Calculated properties

compound; space group; system; theory; volume [Å³/atom]
Re3Ru; Imm2; -1.2% uniaxial strain along [001]; PET-OMat-S (machine-learned potential); 14.6
Sr4Au3Sb; I4/mmm; -; r2SCAN+SOC; 29.0
WMo2S2Te4; P3m1; uniaxially strained by +2% along [11-20]; r2SCAN+D3(BJ); 23.6
TaAs2PO10; Fmmm; pressurized to 8 GPa; LDA; 9.4
Ru2CoAl3; P4/mmm; -; PBEsol; 12.6
Mg2LuBiO6; R3; -; HSEsol; 11.7
ordered Si0.5Sn0.5; P6_3mc; -; MACE-MPA-0 (machine-learned potential); 27.3
Ca8Te3SeH8; C2/m; -; PBEsol; 17.8